Calculated properties

Within PBE0@PBE, AsGe2SbTe5 (P3m1) (+1% biaxial strain in the (0001) plane) (remark: doubtful: the step to a band edge, which was taken from another method's bands, may not hold here) is found to have a calculated band gap of 0.89 eV.

AlGa3InP5 (R3m) was studied in GFN1-xTB (tight binding) (remark: without LO-TO splitting), where its top optical phonon equals 396 cm-1.

BGaNSb (Pmn2_1) was studied in DFT (PBEsol), where its bulk modulus equals 115 GPa.

Within DFT (PBEsol), a sheet of HfSeO (+0.5% biaxial strain in its plane) (remark: doubtful) is found to have an electron affinity of 2.56 eV.

C8Rb (P6/mmm) (+1% biaxial strain in the (0001) plane) was studied in DFT (PBEsol), where its volume equals 13.3 Å³/atom.

Within DFT (PBE), Co7Ni6W13 (R-3m) is found to have a volume of 13.1 Å³/atom.

Within DFT (PBEsol), C4Nb2TaTi (P2/m) (+2.4% uniaxial strain along [010]) is found to have a density of states within about 0.2 eV of the Fermi level of 0.350 states/eV per atom, an energy relative to the unstrained cell of 9.450 meV/atom and a uniaxial stress, positive in tension of 11.37 GPa.

Within DFT (PBEsol), GeSn2Te3 (P-3m1) (+2% biaxial strain in the (0001) plane, other dimensions held) is found to have a mean distance to the nearest neighbour of 3.098 Å, a shortest distance from Te to its first shell of neighbours of 3.025 Å and a longest distance from Te to its first shell of neighbours of 3.176 Å.